Simulation summary

| crystal | symmetry | theory | B_0 [GPa] |
|---|---|---|---|
| BaLi2Se2 | I4/mmm | LDA | 45 |
| ZrTa3Si4 | Pmm2 | PET-OMAD-S (machine-learned potential) | 164 |